[HSE06 ΔSCF] interface model of monoclinic HfO2(001) on a-SiO2, O atom (bonded to 2 Hf at 1.92 to 1.97 Å with an angle of 109°; 3.2 Å from the defect's centre; 0.3 Å into the monoclinic HfO2 from the interface) at an O vacancy (charge -2; 3.5 Å into the monoclinic HfO2 from the interface) in a stack (remark: atoms' shifts narrowly missed their lab check; one small model of the interface): ΔEB(O 1s) relative to the same atom in the defect-free system = -1.39 eV
[optB86b-vdW on r²SCAN geometries] tantalum disilicide (TaSi2) in P6_222, point defect Cd_Si, rich limits from the elemental reference phases or the onset of spontaneous vacancy formation, neglecting secondary compound phases (remark: not checked against measurements): defect formation energy of dissolved Cd, Ta-rich chemical potentials, bulk Cd reference = 1.31 eV, defect formation energy of dissolved Cd, Si-rich chemical potentials, bulk Cd reference = 1.99 eV